## short-circuited Pt/o-Hf<sub>0.5</sub>Zr<sub>0.5</sub>O<sub>2</sub>/Pt heterostructure (polar Pca2_1 phase, all layers (111)-oriented), 6 cation planes thick, ordered alloy, fcc Pt strained to fit the film, abrupt single-domain model, polarization counted from cubic fluorite, polarized from bottom to top, with one O vacancy just under cation plane 2 from the bottom (by its place in the cubic fluorite), on a site that is fourfold in the bulk, one per 45 Å², neutral cell
LDA on r2SCAN+rVV10 geometries results
remark: not checked against measurements; an electrode reconstructed; includes a local reversal of the film's polarization
vacancy creation energy referred to O<sub>2</sub> at 0 K, with no correction: 3.86 eV

## short-circuited metal-insulator-metal stack (metal: Al(111), insulator: wurtzite Al<sub>0.67</sub>Sc<sub>0.33</sub>N(0001)), 8 cation planes thick, ordered alloy with zigzag chains of the rarer cation, fcc Al strained to fit the film, abrupt single-domain model, polarized from bottom to top, with one N vacancy in the layer of cation plane 7 from the bottom, one per 55 Å², neutral cell
PBEsol with a finer k-mesh on r2SCAN+rVV10 geometries results
remark: not checked against measurements; an electrode reconstructed
vacancy creation energy referred to N<sub>2</sub> at 0 K, with no correction: 4.26 eV

## a shorted capacitor of wurtzite Al0.67Sc0.33N (0001) between Pt(111) electrodes, 8 cation planes thick, ordered alloy with zigzag chains of the rarer cation, fcc Pt strained to fit the film, abrupt single-domain model, polarized from bottom to top, with one N vacancy in the layer of cation plane 4 from the bottom, one per 55 Å², neutral cell
r2SCAN+rVV10 results
remark: not checked against measurements
vacancy creation energy referred to N<sub>2</sub> at 0 K, with no correction: 4.09 eV
Bader electron transfer from the defect to the bottom electrode atoms: 0.18
Bader electron transfer from the defect to the top electrode atoms: 0.14

## TaN/Al<sub>0.67</sub>Sc<sub>0.33</sub>N/TaN stack in short circuit ((0001)-oriented wurtzite film, Ta-terminated (111) electrodes), 8 cation planes thick, ordered alloy with zigzag chains of the rarer cation, rock-salt TaN strained to fit the film, abrupt single-domain model, polarized from bottom to top, with one N vacancy in the outermost layer at the bottom interface, one per 55 Å², neutral cell
PBEsol on r2SCAN+rVV10 geometries results
remark: not checked against measurements; the electrode is strained by up to 5.4%; an electrode reconstructed
vacancy creation energy referred to N<sub>2</sub> at 0 K, with no correction: 2.84 eV